With HSE06+D3(BJ), we obtain for ZrSn3TeS7 in Pm (remark: doubtful: it includes the strain energy of another functional's geometry) an energy of mixing from ZrSn3S8 and ZrSn3Te8 in the P2/m structure of 11.20 meV/atom.